Calculated properties

Crystal, Space group, Case, Functional, Remark, Result
Pd14AgSb, P4/mmm, species: O2, r2SCAN, -, exothermicity of the O2 uptake reaction 2.57 eV per molecule; first-step O2 uptake by mass 1.9 %
orthorhombic MnIn8V7O32 (manganese indium vanadium oxide), Fmm2, -, r2SCAN, the magnetic order is undecided, largest atomic magnetic moment 1.40 μ_B; volume magnetization μ0M 0.04 T; energy by which FM order is favored over the best competing order 0.0 meV per magnetic atom
shandite-type Tl2Pd3S2, -, -, RPBE, on (0001), double-layer capacitance (RPBE) 14.0 μF/cm²; RPBE potential of zero charge U_PZC -0.43 V
tetragonal Ga5AgSe4S4, P-42m, -, "derived from HSE06, and from the study of self-trapping (r²SCAN, with the carrier's self-interaction removed), with any spin-orbit correction", -, computed Eg (incl. any SOC shift) − STH level depth 1.30 eV
tetragonal ThSi2 (thorium silicide), I41/amd, -, r2SCAN, -, minimum site-exchange energy of two unlike atoms 5.89 eV
triclinic Ag-Au-Cd compound Ag6Au3Cd2 (210) surface, P-1, -, r2SCAN, -, surface energy σ 0.87 J/m2
tetragonal GaOF, P41212, -, G₀W₀@r²SCAN, -, "computed Eg,dir − Eg (G0W0, no excitonic effects) 0.00 eV"
tetragonal Sr-Ag-In compound SrAg8In4, I4/mmm, -, r2SCAN, -, elastic shear modulus 14 GPa; Young's modulus E 39 GPa
monoclinic Li4Sr3La5O12 (lithium strontium lanthanum oxide), Pm, -, r²SCAN+rVV10, -, mean atomic volume 14.3 Å³ per atom
orthorhombic V3GaN (vanadium gallium nitride), Cmcm, -, r2SCAN, the magnetic order is undecided, largest atomic magnetic moment 0.51 μ_B; volume magnetization μ0M 0.00 T; abs((N_↑ − N_↓)/(N_↑ + N_↓)) at EF 0.00 %; energy by which FM order is favored over the best competing order -4 meV per magnetic atom
monoclinic Sr2O2F2, C2/m, -, r²SCAN+rVV10, -, mean atomic volume 15.5 Å³ per atom
orthorhombic LaRh2B2 (lanthanum rhodium boride), Fddd, -, r2SCAN, -, mean atomic volume 15.1 Å³ per atom